Crystal; Symmetry; System; measured; Method; Remark; E_f [eV per atom]
MnBi2Se2Te2; R-3m; sheet, 1 layer; -; PBE+D3(BJ); -; -0.2
dizirconium silicide (Zr2Si); I4/mcm; -; formation enthalpy -209.2 kJ/mol; LDA; doubtful: it includes the strain energy of another functional's geometry; -0.8
Co4V2TiZrSi4; Pm; -; -; MACE-MPA-0 (machine-learned potential); -; -0.7
ordered Si0.75Ge0.25O2; C2/m; -; -; SevenNet-0 (machine-learned potential); -; -2.4
chalcopyrite magnesium germanium arsenide; -; -; -; PBE+D3(BJ); doubtful: it includes the strain energy of another functional's geometry; -0.2
CdAgLi2; F-43m; -; -; PBE; doubtful: it includes the strain energy of another functional's geometry; -0.2
ZrHf2Se3Te3; P3m1; -; -; PBE+D3(BJ); -; -1.1
SnGe; F-43m; -; -; MS2; doubtful: it includes the strain energy of another functional's geometry; 0.0
hexagonal barium cobaltite; -; -; -; PBE; doubtful: it includes the strain energy of another functional's geometry; -1.8
Ti2NF2Br; Pmmm; -; -; PBEsol; -; -2.3
Co2Cu2Al; I4/mmm; -; -; PBE; -; -0.1
MgZn5O6; R3; -; -; LDA; -; -1.8